r²SCAN+U gives Ca4Al3CrSiBO14 (P1) a B 2p electron count per atom (filled states) of 1.0, a DOS-weighted average of E − E_VBM over occupied B 2p states of -5.48 eV, an O 2p electron count per atom (filled states) of 5.2 and a DOS-weighted average of E − E_VBM over occupied O 2p states of -3.55 eV.

DFT (r2SCAN) gives HfTiNi2Sn2 (Pm) a Sn 5s electron count per atom (filled states) of 1.4, a DOS-weighted average of E − E_VBM over occupied Sn 5s states of -7.78 eV, a Sn 5p electron count per atom (filled states) of 3.2 and a DOS-weighted average of E − E_VBM over occupied Sn 5p states of -2.69 eV.